Na2AuPO4 (space group I-42m) | r2SCAN (remark: without LO-TO splitting) | highest zone-center phonon: 984 cm-1
RbCu3Se2 (space group P-3m1) | LDA (remark: doubtful: it relaxed to a cell whose proportions differ from the given one's by over 8%; without LO-TO splitting) | highest zone-center phonon: 367 cm-1
Ga₄InP₂Sb₃ (space group R3m, rhombohedral), under 4 GPa pressure | r2SCAN (remark: without LO-TO splitting) | highest zone-center phonon: 377 cm-1
AlGaS₂Se (space group Cm, monoclinic), +1% equibiaxial strain in (100) | r2SCAN (remark: without LO-TO splitting) | highest zone-center phonon: 495 cm-1